Computed values

Task: estimate the PBEsol+Gutzwiller result for Nb$_{2}$Ni$_{3}$CdSn$_{3}$ (space group No. 119).
Answer: ratio of the Gutzwiller effective mass to the band mass 1.05, Gutzwiller linear specific-heat coefficient γ per f.u. 5.8 mJ/(mol K²) and Gutzwiller rms local moment √⟨m_z²⟩ at the most magnetic site 1.69 μ_B